DFT results

Calculations on a neutral hydrogen-site vacancy in LuSH (#129) (supercell size: 24 atoms) with r2SCAN+D3(BJ) (remark: doubtful: the moment doesn't fit the electron count, so bands are partly filled on this k-mesh) yield a total spin moment m_s of the cell of 0.852 μ_B and a largest local spin magnetic moment μ_spin of 0.028 μ_B.